First-principles data

HSEsol run on Lu3FeSb (P4/mmm), on the lattice of La3FeSb finished: D(E) averaged from about 0.2 eV below to about 0.2 eV above EF = 0.862 states/eV per atom
HSE12s run on PdNi2AgSn2 (Cmmm), +1.6% biaxial strain in the (100) plane finished: D(E) averaged from about 0.2 eV below to about 0.2 eV above EF = 0.377 states/eV per atom, strain-induced change in total energy = 3.670 meV/atom, mean in-plane normal stress in the tension-positive convention = 1.020 GPa
WC run on Sc3SnTe2 (Immm) finished: D(E) averaged from about 0.2 eV below to about 0.2 eV above EF = 0.443 states/eV per atom
OFR2 run on SrIn5 (P6/mmm), +1.12% shear strain between [11-20] and [0001] finished: D(E) averaged from about 0.2 eV below to about 0.2 eV above EF = 0.489 states/eV per atom, strain-induced change in total energy = 0.176 meV/atom, stress in shear = 0.214 GPa
r2SCAN+SOC run on LaYPt2 (Amm2), +0.8% biaxial strain in the (001) plane finished: D(E) averaged from about 0.2 eV below to about 0.2 eV above EF = 0.641 states/eV per atom, mean Fermi velocity ⟨vF⟩ = 4.614 10⁵ m/s, strain-induced change in total energy = 1.146 meV/atom, mean in-plane normal stress in the tension-positive convention = 0.982 GPa
OFR2 run on SrNi2As2 (I4/mmm), +3% biaxial strain in the (100) plane, other dimensions held finished: D(E) averaged from about 0.2 eV below to about 0.2 eV above EF = 0.643 states/eV per atom, strain-induced change in total energy = 14.70 meV/atom, mean in-plane normal stress in the tension-positive convention = 4.545 GPa
LDA run on KAg2Sb (Fm-3m) finished: D(E) averaged from about 0.2 eV below to about 0.2 eV above EF = 0.168 states/eV per atom, mean Fermi velocity ⟨vF⟩ = 7.095 10⁵ m/s
r2SCAN run on Y4InZn (P4/mmm) finished: D(E) averaged from about 0.2 eV below to about 0.2 eV above EF = 1.121 states/eV per atom